Simulation summary

crystal; system; theory; remark; internal electric field along the film normal (positive along the polarization) [MV/cm]
metal-ferroelectric-metal stack of (001)-oriented P4mm KNbO3 and Al(001) electrodes at zero bias; 17 cation planes thick, ending in NbO2, fcc Al strained to fit the film, abrupt single-domain model; PBEsol on r²SCAN+rVV10 geometries; "not checked against measurements; sensitive to the k-mesh; carriers spilled into the film in r2SCAN+rVV10, so barriers and fields reflect a pinned band edge, not the interface"; 0.1
a shorted capacitor of polar (Pca21) Hf0.5Zr0.5O2 (111) between Ru(0001) electrodes; 6 cation planes thick, ordered alloy, hcp Ru strained to fit the film, abrupt single-domain model, polarization counted from cubic fluorite, with 1/2 O added and 1/2 H added for each outermost cation at its top interface, polarized toward the top interface; RPBE on r²SCAN+rVV10 geometries; "not checked against measurements; the film became distorted at an interface"; 4.0
(001)-oriented SrMoO3/P4mm-BaTiO3/SrMoO3 heterostructure with SrO-terminated electrodes under short-circuit boundary conditions; 17 cation planes with TiO2 outermost, SrMoO3 (Pm-3m perovskite) strained to the film's in-plane cell, sharp-interface monodomain model; LDA on r²SCAN+rVV10 geometries; "not checked against measurements; carriers spilled into the film in r2SCAN+rVV10, so barriers and fields reflect a pinned band edge, not the interface"; -1.3
shorted HfO2 FeCAP (Pca21 phase, (001) orientation) with RuAl(110) on both sides; thickness 8 cation planes, CsCl-structured RuAl strained in plane to the ferroelectric, atomically sharp interfaces, monodomain, polarization with respect to the cubic fluorite phase; TASK on r²SCAN+rVV10 geometries; not checked against measurements; 2.8
wurtzite-type Al0.75Y0.25N(0001) capacitor with N-terminated TaN(111) electrodes at zero bias; 8-cation-layer film, minority cations ordered in zigzag chains, NaCl-type TaN electrodes strained to the film's lattice, monodomain, sharp interfaces; RPBE on r²SCAN+rVV10 geometries; "not checked against measurements; the electrode is strained by up to 7.8%; an electrode reconstructed"; 1.4
shorted ferroelectric capacitor whose RuO2(110) electrodes meet the P4mm BaTiO3(001) film with their O planes; 11 cation planes thick, ending in BaO, rutile RuO2 strained to fit the film, single domain; RPBE on r²SCAN+rVV10 geometries; "not checked against measurements; an interface reacted; sensitive to spin"; -0.5
(001)-oriented SrRuO3/P4mm-BaTiO3/SrRuO3 heterostructure with SrO-terminated electrodes under short-circuit boundary conditions; 17 cation planes thick, ending in TiO2, cubic perovskite SrRuO3 strained to fit the film, abrupt single-domain model, with Al in place of all the outermost cations at its top interface, polarized toward the top interface, reached by spontaneous reversal from the opposite polarity; PBEsol on r²SCAN+rVV10 geometries; "not checked against measurements; sensitive to spin"; -0.2
a shorted capacitor of wurtzite Al0.75Y0.25N (0001) between Si-ended CoSi2(111) electrodes; 8 cation planes thick, ordered alloy with zigzag chains of the rarer cation, fluorite-type CoSi2 strained to fit the film, abrupt single-domain model; PBEsol on r²SCAN+rVV10 geometries; "not checked against measurements; an electrode reconstructed"; 2.8
Mo/o-Hf0.5Zr0.5O2/Mo stack in short circuit ((001)-oriented Pca2_1 film, (110)-oriented metal); 8 cation layers, chemically ordered alloy, -1% biaxial epitaxial strain, body-centered cubic Mo strained into lattice match with the film, sharp-interface monodomain model, P relative to Fm-3m fluorite; LDA on r²SCAN+rVV10 geometries; not checked against measurements; 0.0
ferroelectric Pca2_1 Hf0.5Zr0.5O2(001) film sandwiched between Ti-terminated TiN(111) electrodes under short-circuit conditions; 8 cation planes across the film, ordered alloy, misfit taken up by straining the rock-salt TiN, abrupt single-domain approximation, P measured from cubic fluorite, 1/2 N inserted per terminal cation at the top interface, upward polarization; r²SCAN+rVV10; "not checked against measurements; a band edge is near the Fermi level in r2SCAN+rVV10, so carriers may spill into the film"; -3.0
W/o-Hf0.5Zr0.5O2/W stack in short circuit ((001)-oriented Pca2_1 film, (110)-oriented metal); 8 cation planes thick, ordered alloy, bcc W strained to fit the film, abrupt single-domain model, polarization counted from cubic fluorite, with Ta in place of all the outermost cations and 1/2 O added for each outermost cation at its top interface, polarized away from the top interface; r²SCAN+rVV10; not checked against measurements; 0.1
a shorted capacitor of wurtzite Al0.67Sc0.33N (0001) between Pt(111) electrodes; 8 cation planes thick, ordered alloy with zigzag chains of the rarer cation, at +2% biaxial strain, fcc Pt strained to fit the film, abrupt single-domain model; RPBE on r²SCAN+rVV10 geometries; not checked against measurements; 0.6
a shorted capacitor of wurtzite AlN (0001) between Co-ended CoSi2(001) electrodes; 8 cation planes thick, fluorite-type CoSi2 strained to fit the film, abrupt single-domain model; PBEsol on r²SCAN+rVV10 geometries; "not checked against measurements; an electrode reconstructed"; -7.3
a shorted capacitor of wurtzite ZnO (0001) between Si-ended CoSi2(111) electrodes; 8 cation planes thick, fluorite-type CoSi2 strained to fit the film, abrupt single-domain model; r²SCAN+rVV10; "not checked against measurements; an electrode reconstructed; carriers spilled into the film in r2SCAN+rVV10, so barriers and fields reflect a pinned band edge, not the interface"; 5.0
a shorted capacitor of wurtzite AlN (0001) between Al-ended NiAl(001) electrodes; 8 cation planes thick, CsCl-type NiAl strained to fit the film, abrupt single-domain model; RPBE on r²SCAN+rVV10 geometries; "not checked against measurements; the electrode is strained by up to 6.0%"; 5.0
a shorted capacitor of polar (Pca21) Hf0.5Zr0.5O2 (001) between N-ended NbN(111) electrodes; 8 cation planes thick, ordered alloy, rock-salt NbN strained to fit the film, abrupt single-domain model, polarization counted from cubic fluorite; LDA on r²SCAN+rVV10 geometries; "not checked against measurements; an electrode reconstructed"; 7.2
wurtzite-type Al0.75Y0.25N(0001) capacitor with Si-terminated NiSi2(111) electrodes at zero bias; 8 cation planes thick, ordered alloy with zigzag chains of the rarer cation, fluorite-type NiSi2 strained to fit the film, abrupt single-domain model; LDA on r²SCAN+rVV10 geometries; not checked against measurements; -1.8
wurtzite AlN (0001) film sandwiched between short-circuited SrO-terminated SrNbO3(001) electrodes; cubic-phase perovskite SrNbO3 strained onto a film of 8 cation planes, atomically abrupt contacts, single-domain state; LDA on r²SCAN+rVV10 geometries; "not checked against measurements; the electrode is strained by up to 5.7%; an electrode reconstructed; sensitive to spin"; -17.0
a shorted capacitor of wurtzite AlN (0001) between MoSi2(110) electrodes; 8 cation planes thick, tetragonal MoSi2 strained to fit the film, abrupt single-domain model; r²SCAN+rVV10; "not checked against measurements; an electrode reconstructed"; -0.4
Cu/o-Hf0.5Zr0.5O2/Cu stack in short circuit ((001)-oriented Pca2_1 film, (110)-oriented metal); single-domain ordered-alloy film of 8 cation layers, abrupt interfaces, fcc-Cu coherently strained to the film, cubic fluorite as the polarization reference; LDA on r²SCAN+rVV10 geometries; not checked against measurements; 0.5
metal-ferroelectric-metal stack of (111)-oriented Pca2_1 ZrO2 and Si-terminated CoSi2(111) at zero bias; film thickness 6 cation planes, fluorite-structured CoSi2 strained in-plane to match the film, atomically sharp interfaces, single-domain state, P measured from cubic fluorite; LDA on r²SCAN+rVV10 geometries; not checked against measurements; 0.7
shorted Hf0.5Zr0.5O2 FeCAP (Pca21 phase, (001) orientation) with RuAl(110) on both sides; ferroelectric: ordered alloy, 8 cation layers, single domain, electrodes: CsCl-type RuAl strained to the ferroelectric, interfaces: abrupt, polarization reference: cubic fluorite; r²SCAN+rVV10; not checked against measurements; -0.8
wurtzite AlN (0001) film sandwiched between short-circuited SrO-terminated SrIrO3(001) electrodes; cubic-phase perovskite SrIrO3 strained onto a film of 8 cation planes, atomically abrupt contacts, single-domain state; LDA on r²SCAN+rVV10 geometries; "not checked against measurements; an electrode reconstructed; carriers spilled into the film in r2SCAN+rVV10, so barriers and fields reflect a pinned band edge, not the interface"; -16.1
a shorted capacitor of wurtzite Al0.67Sc0.33N (0001) between B-ended TiB2(0001) electrodes; 8 cation planes thick, ordered alloy with zigzag chains of the rarer cation, AlB2-type TiB2 strained to fit the film, abrupt single-domain model; self-consistent HSE06 on r²SCAN+rVV10 geometries; "not checked against measurements; the electrode is strained by up to 6.8%; an electrode reconstructed; a hybrid is unreliable in the metal"; 9.3